crystal & case & theory & remark & net charge of the reacting Ti atom from Bader analysis of the transition state [e] \\
\hline
amorphous HfO2 with 6.7 OH per nm² & reaction O-H* + Ti(OiPr)4 → O-Ti(OiPr)3* + iPrOH (first ligand exchange), 1.19 nm² cell & r2SCAN+rVV10 & crowded by its periodic images; one patch of a glass that a learned potential made & 2.32 \\